Q: What does r2SCAN meta-GGA give for MgGaF5 (C2221, orthorhombic)?
A: The highest polar longitudinal frequency is 664 cm-1.

Q: What does r²SCAN+U and PBEsol+U give for quadruple perovskite YCu3Fe4O12 (Im-3)?
A: The highest polar longitudinal frequency is 611 cm-1.

Q: What does r²SCAN and r²SCAN+rVV10 give for Ba3Sr3Sb4As2 (P-62m, hexagonal)?
A: The highest polar longitudinal frequency is 162 cm-1.

Task: estimate the r²SCAN and r²SCAN+rVV10 result for Cs3LaI6 (P42/m, tetragonal).
Answer: highest polar longitudinal frequency 156 cm-1

Task: estimate the r2SCAN meta-GGA result for cubic AgIn5S8.
Answer: highest polar longitudinal frequency 330 cm-1

Task: estimate the r2SCAN meta-GGA result for SrBi2O4 (I41, tetragonal).
Answer: highest polar longitudinal frequency 567 cm-1

Task: estimate the r2SCAN meta-GGA result for ErS2 (P21/c).
Answer: highest polar longitudinal frequency 314 cm-1

Task: estimate the r²SCAN and r²SCAN+rVV10 result for CdZn4Te4S (Imm2).
Answer: highest polar longitudinal frequency 319 cm-1

Q: What does r2SCAN meta-GGA give for Ba2Sc2O5 (C2/c, monoclinic)?
A: The highest polar longitudinal frequency is 780 cm-1.

Q: What does r2SCAN meta-GGA give for columbite MgNb2O6?
A: The highest polar longitudinal frequency is 905 cm-1.

Task: estimate the r2SCAN meta-GGA result for beta-FeP4.
Answer: highest polar longitudinal frequency 534 cm-1

Task: estimate the r2SCAN meta-GGA result for AgBi4F13 (I-4, tetragonal).
Answer: highest polar longitudinal frequency 458 cm-1

Q: What does r2SCAN meta-GGA give for BaGa4O7 (P63/m, hexagonal)?
A: The highest polar longitudinal frequency is 818 cm-1.

Q: What does r²SCAN and r²SCAN+rVV10 give for Ba2SrCaS4 (P2/m, monoclinic)?
A: The highest polar longitudinal frequency is 292 cm-1.

Q: What does r²SCAN+U and HSE06 give for SrLaFeSnO6 (Pc)?
A: The highest polar longitudinal frequency is 705 cm-1.

Task: estimate the r2SCAN meta-GGA result for La2Si2O7 (P1).
Answer: highest polar longitudinal frequency 1060 cm-1

Q: What does r2SCAN meta-GGA give for SrHf2F10 (C2/c)?
A: The highest polar longitudinal frequency is 627 cm-1.

Q: What does r²SCAN+U and HSE06 give for orthorhombic perovskite TmFeO3?
A: The highest polar longitudinal frequency is 680 cm-1.

Task: estimate the r2SCAN meta-GGA result for KHTeOF4 (P21, monoclinic).
Answer: highest polar longitudinal frequency 3489 cm-1

Task: estimate the r2SCAN meta-GGA result for MgZnS2 (Pna21, orthorhombic).
Answer: highest polar longitudinal frequency 406 cm-1

Task: estimate the r2SCAN meta-GGA result for Y(CN2)F (P21/m, monoclinic).
Answer: highest polar longitudinal frequency 2248 cm-1

Task: estimate the r2SCAN meta-GGA result for Sc2VO4(AsO4) (I-4m2, tetragonal).
Answer: highest polar longitudinal frequency 964 cm-1

Q: What does r²SCAN and r²SCAN+rVV10 give for GeTeSe (P1, triclinic)?
A: The highest polar longitudinal frequency is 291 cm-1.

Task: estimate the r²SCAN and HSE06 result for Ag2HfF7 (C2/c).
Answer: highest polar longitudinal frequency 545 cm-1

Task: estimate the r²SCAN and HSE06 result for BaCu2V2O8 (I-42d, tetragonal).
Answer: highest polar longitudinal frequency 929 cm-1

Task: estimate the r²SCAN+U and HSE06 result for TiVO4 (Cm, monoclinic).
Answer: highest polar longitudinal frequency 934 cm-1

Q: What does r²SCAN and r²SCAN+rVV10 give for Sb2Te5 (C2/m, monoclinic)?
A: The highest polar longitudinal frequency is 185 cm-1.

Q: What does r2SCAN meta-GGA give for MgB9N (R-3m, rhombohedral)?
A: The highest polar longitudinal frequency is 1154 cm-1.

Task: estimate the r²SCAN and HSE06 result for MnV4Se8 (F-43m, cubic).
Answer: highest polar longitudinal frequency 320 cm-1

Task: estimate the r2SCAN meta-GGA result for Nb2FeNiSn2 (I-42d).
Answer: highest polar longitudinal frequency 323 cm-1

Task: estimate the r2SCAN meta-GGA result for half-Heusler DyNiBi.
Answer: highest polar longitudinal frequency 177 cm-1

Task: estimate the r2SCAN meta-GGA result for Fe2Se3S (Pm, monoclinic).
Answer: highest polar longitudinal frequency 395 cm-1